BaCl2 in Fm-3m, on the lattice of SrCl2; PBEsol; average nearest-neighbor distance ⟨d_NN⟩: 2.995 Å; average distance from the Ba site to its 8 nearest neighbors: 2.995 Å